We ran PET-OMat-S (machine-learned potential) on Ba2Rh2Zn (R-3m) (-0.8% biaxial strain in the (0001) plane) and found that its lowest optical phonon at the zone centre (negative if imaginary) is 25.88 cm⁻¹. When Ba₂Sb₂S₅ (P2₁/c, No. 14) is calculated with DFT (LDA), the formation energy is -1.24 eV/atom.